We ran r2SCAN meta-GGA on a vacancy on the gallium sublattice in zinc-blende gallium monoarsenide (charge -3, atom: As with 3 Ga at 2.42 Å, 2.2 Å from the defect) and found that its As Bader charge q (ground state) is -0.51 e and its Bader charge difference Δq of As (defective minus pristine crystal) is 0.16 e.
When ScNiB4 in Pbam (structure optimized with r2SCAN, axes chosen so that b > a > c) is calculated with LAK + Boltzmann transport with a constant mean free path (remark: the same calculation in r2SCAN missed its lab check; the mean Hall coefficient's sign depends on the scattering that is assumed; so anisotropic that a polycrystal's value can lie far from the mean), the ordinary low-field Hall coefficient RH for B ∥ a at 295 K (negative for electrons) is -3.21 ×10⁻¹⁰ m³/C, the weak-field ordinary Hall coefficient at 295 K with the magnetic field along the b axis is -3.71 ×10⁻¹⁰ m³/C, the low-field ordinary Hall coefficient RH at 295 K for B ∥ c is 5.70 ×10⁻¹⁰ m³/C and the ordinary RH at 295 K (low-field limit, directional average, negative if electron-like) is -0.410 ×10⁻¹⁰ m³/C.
We ran r2SCAN ΔSCF on r2SCAN+rVV10 geometries on an F atom (bonded to Mo; 3.0 Å above the adsorbate-free surface's top heavy atom) of intact adsorbed MoF6 on clean (010) face of orthorhombic NiSi (Pnma, shortest axis b) (0.89 nm⁻² coverage) (remark: its lab check passed, but had no case like this; the thin slab distorts; the surface is metastable, as it has a lower form; partly dissociated, with a bond stretched by over 18%; at best metastable, as a reacted form is lower) and found that its F 1s binding energy (referenced to the Fermi level, calibrated to one measured line) is 684.00 eV.
We ran PBEsol on r2SCAN+rVV10 geometries on an isolated slab with 6 metal-atom layers built from bulk ferroelectric Pca21 ZrO2 in the (010) orientation (bulk P along [001], NH3 surface density of 1 per 27 Å² on each of the two faces) (remark: not checked against measurements) and found that its specific surface energy (mean of both faces, relative to the crystal and free NH3 at 0 K) is 0.86 J m⁻², its total energy referenced to the bulk monoclinic (P21/c) crystal and isolated NH3 molecules at T = 0 K is 292.0 meV per cation, its polymorph energy of the bulk from which the slab was cut, measured from the monoclinic (P21/c) bulk is 52.3 meV per cation and its integral adsorption energy per NH3, starting from the uncovered film (negative for exothermic uptake) is -1.422 eV.
When a substitutional hafnium impurity at the titanium site in rhombohedral barium metatitanate is calculated with DD-RSH-CAM (remark: this charge state isn't settled), the nearest-neighbor Hf-O distance (charge state +2) is 1.95 Å, the displacement of Hf from the lattice site in charge state +2 is 0.16 Å, the nearest-neighbor Hf-O distance (charge state +1) is 2.04 Å, the displacement of Hf from the lattice site in charge state +1 is 0.14 Å, the nearest-neighbor Hf-O distance (charge state 0) is 2.04 Å and the displacement of Hf from the lattice site in charge state 0 is 0.12 Å.
We ran r2SCAN meta-GGA on an O atom (bonded to 3 In and 1 Zn at 1.98 to 2.27 Å) in amorphous InGaZnO4 with a low mass density of 5.53 g cm⁻³ (melt-quench model no. 5, without defects) (remark: such values missed their lab check; a learned potential made the glass; the sign means little, as η is near 1) and found that its C_Q(¹⁷O) is 2.06 MHz and its EFG asymmetry parameter η is 0.92.
We ran ωB97M-V//ωB97X-D3(BJ) on the gas-phase dissociative electron attachment e⁻ + Nb(NtBu)(OH) → Nb(OH)⁻ + NtBu (remark: not checked against measurements; a ground state's spin is unsure) and found that its thermochemical onset at 0 K is 4.48 eV.
When dichlorobis(cyclopentadienyl)hafnium adsorbed on a full inhibitor layer of bis(dimethylamino)dimethylsilane (bound by SiMe2(NMe2)2 → SiC6H17N2* + ½ H2; 1.9 per nm²), less one molecule per cell, on clean (0001) facet of Ru (at a gas pressure of 10 Pa, in a 1.57 nm² simulation cell) is calculated with transition-state theory on r2SCAN+rVV10 (remark: not checked against measurements; with estimated vibrations), the log10(θ) at adsorption-desorption equilibrium for the intact molecule, 250 °C, reactions ignored is -2.8.
We ran r2SCAN+rVV10 on H2 adsorbed on a full inhibitor layer of bis(dimethylamino)dimethylsilane (bound by SiMe2(NMe2)2 + H* → SiC4H12N* + C2H7N; 1.7 per nm²) on non-crystalline HfO2 with 6.7 surface OH groups per square nanometer (1.19 nm² periodic slab model) (remark: this method missed its lab check on layers' densities and losses; one patch of a glass that a learned potential made) and found that its E_ads of the molecule (negative = bound) is -0.05 eV.
When loss of one Br atom from adsorbed MoOBr3 to the surface, forming MoOBr2* and Br*, on Si-terminated MoSi2(112) in the tetragonal phase is calculated with RPBE//rev-vdW-DF2, the ETS − EIS, with the adsorbed reactant as initial state is 0.32 eV.
We ran LDA on rescaled PBEsol geometries on the scandium trialuminide(111) surface (L12 structure, unreconstructed) (remark: not checked against measurements) and found that its work function is 4.51 eV.
We ran rev-vdW-DF2//r2SCAN+rVV10 on the etch step Cl2(g) → Cl (on a further Si) + Cl (on a further Si), with the surface's Si-Si parted (the first reaction of Cl2 near the C-Si back bond of (*Si)2CCl2; once the site has reacted with 1 Cl2; C in place of the reacting Si atom) on chlorine-passivated Si(100)-2×1 surface with one chlorine atom on each dimer atom (lateral cell size: 1.18 nm²) (remark: not checked against measurements; includes the strain of a crowded layer) and found that its adsorption energy ΔE_ads of the unreacted species (more negative = more strongly bound) is -0.22 eV and its product energy relative to the separated reactants is -1.56 eV.